DFT results

Ga₄N₃P (Imm2, no. 44) was studied in PBE+D3(BJ), where its atomic volume equals 13.6 Å³/atom.
Within SevenNet-0 (machine-learned potential), TaVSe₅ (I4mm, no. 107) (at 2 GPa) is found to have an atomic volume of 36.4 Å³/atom.
W₃MoS₄Se₄ (P3m1, no. 156) was studied in PET-OMat-S+D3(BJ) (machine-learned potential), where its atomic volume equals 18.7 Å³/atom.
Within SevenNet-0 (machine-learned potential), Ga₅P₂AsSb₂ (Cm, no. 8) is found to have an atomic volume of 24.5 Å³/atom.